Computed values

r²SCAN+U run on NiCO4 (P21) finished: rigidity modulus = 34.0 GPa, Young's modulus = 88.9 GPa, ν = 0.31, mass per unit volume = 3.56 g/cc, bulk modulus (K) = 72.4 GPa, universal anisotropy = 0.96